Calculated properties

Bi2SSeTe (R3m, rhombohedral), 2D sheet, 1L nanosheet
functional: RPBE+D3
remark: doubtful
ionization potential: 5.93 eV

α-TiCl3 (R-3)
functional: WC
magnetization M: 0.25 μ_B/atom

hafnium zirconium titanium nitride HfZrTiN3 (C2, monoclinic), F atom occupying a N lattice site (site 2 of 3), 1-in-15 replacement
functional: DFT-PBE
lattice parameter a: 5.511 Å
lattice parameter b: 9.552 Å
cell length c: 3.191 Å
average distance from the impurity site to the 6 nearest atoms: 2.434 Å
volume change per atom: 1.401 %

copper selenide CuSe (P4/nmm, tetragonal), 2D sheet, 4L
functional: revPBE+D3(BJ)
density of states within about 0.2 eV of the Fermi energy: 0.678 states/eV per atom

B1 ZnO, Cu atom occupying a Zn lattice site, 1-in-16 replacement
functional: DFT (LDA)
calculated occupied-unoccupied gap: 0.000 eV

indium gallium aluminum nitride In2GaAlN4 (P3m1, trigonal), (11-20) surface plane, d_slab = 8.4 Å
functional: DFT (LDA)
ionization potential: 5.68 eV

Al4AsSb3(010) slab (Cm, monoclinic), d_slab = 4.3 Å
functional: DFT (LDA)
ionization potential: 5.42 eV

ZrSiO (P4/nmm, tetragonal), neutral missing O atom, 24-site supercell
functional: DFT-r2SCAN
mean outward relaxation of the nearest neighbours around the defect: 0.026 Å
largest atomic shift in the host crystal: 0.074 Å

YZrPt2 intermetallic (Amm2, orthorhombic), (010) surface plane, d_slab = 3.5 Å
functional: MACE-MPA-0 (machine-learned potential)
γ_surf: 1.20 J m⁻²

strontium copper phosphide SrCuP (P63/mmc, hexagonal), Si atom occupying a P lattice site, 1-in-8 replacement
functional: revPBE
remark: doubtful: it includes the strain energy of another functional's geometry
ΔE_sub: 1.44 eV

magnesium zinc selenide Mg3ZnSe4 (Cm, monoclinic)
functional: PET-OMAD-S (machine-learned potential)
atomic volume: 25.2 Å^3/atom

zirconium tin selenide ZrSnSe4 (P-3m1, trigonal), neutral missing Se atom (site 2 of 4), 36-site supercell
functional: PBE+D3(BJ)
mean outward relaxation of the nearest neighbours around the defect: 0.331 Å
largest atomic shift in the host crystal: 0.358 Å

In3AlGa2P3As3(010) slab (Cm, monoclinic), d_slab = 18.3 Å
functional: HSE06@PBE
electron affinity χ: 3.78 eV

platinum tin molybdenum selenide PtSnMoSe6 (R3, rhombohedral), 2D sheet, 1L nanosheet
functional: DFT (LDA)
remark: doubtful
electron affinity χ: 5.05 eV

TiWGe2Si2(110) slab (F222, orthorhombic), d_slab = 8.2 Å
functional: DFT-PBEsol
vacuum work function: 4.29 eV

tin germanide SnGe9 (R3m, rhombohedral)
functional: vdW-DF-cx
density of states within about 0.4 eV of the Fermi energy: 0.056 states/eV per atom